[r2SCAN + SOC] MnNi2Rh3 (Cmmm, #65): magnetocrystalline anisotropy constant = 0.33 MJ/m³, MAE = 0.052 meV per magnetic atom
[r2SCAN + SOC] YFePdSi2 (I-4m2, #119): magnetocrystalline anisotropy constant = -0.56 MJ/m³, MAE = -0.29 meV per magnetic atom
[r2SCAN + SOC] FrCr(CO3)2 (R-3, #148): magnetocrystalline anisotropy constant = -0.0040 MJ/m³, MAE = -0.0035 meV per magnetic atom
[r2SCAN + SOC] MoMnPt2 (P4/mmm): magnetocrystalline anisotropy constant = -1.39 MJ/m³, MAE = -0.52 meV per magnetic atom
[r2SCAN + SOC] Ni2Pt3Ag (P4/mmm, #123): magnetocrystalline anisotropy constant = -5.10 MJ/m³, MAE = -1.4 meV per magnetic atom
[r2SCAN + SOC] NbVO4 (P2/c): magnetocrystalline anisotropy constant = 0.039 MJ/m³, MAE = 0.016 meV per magnetic atom
[r2SCAN + SOC] Fe3Pt4Cu2 (C2/m, #12): magnetocrystalline anisotropy constant = 0.46 MJ/m³, MAE = 0.12 meV per magnetic atom
[r2SCAN + SOC] Mg4FeRh5 (P4/mmm, #123): magnetocrystalline anisotropy constant = -0.37 MJ/m³, MAE = -0.33 meV per magnetic atom